Calculated properties

Within r2SCAN ΔSCF on r2SCAN+rVV10 geometries, a surface Mg atom (bonded to 5 O, and to O of the adsorbate; level with the adsorbate-free surface's top heavy atom; one of 2 alike) beside intact adsorbed CoCp(CO)2 on bare MgO(100) (coverage 0.71 per nm²) (remark: its lab check passed, but had no case like this; its calibration, in a metal, may not carry over) is found to have a Mg 2p3/2 binding energy (referenced to the vacuum level of the adsorbate-free surface, calibrated to one measured line) of 53.77 eV.